Computed values

When a Ga atom (bonded to 4 O; 3.91 Å from the defect) (the higher in shift of 2 such) at an O vacancy (charge +2; the missing O was bonded to 3 Ga; nearest metals Ga at 1.9 Å, Ga at 1.9 Å, Ga at 2.0 Å, Ga at 3.5 Å and Ga at 3.6 Å) in amorphous indium-gallium oxide (1:5 In:Ga) is calculated with DFT (r2SCAN) (remark: not checked against measurements; a learned potential made the glass; without the cell's charged background, about 0.2 eV higher per unit of positive charge; with the core hole its sign may differ), the initial-state Ga 1s binding-energy shift (relative to its element's mean in the defect-free film) is 0.43 eV and the initial-state Ga 1s binding-energy shift (relative to the same atom without the defect) is 0.36 eV.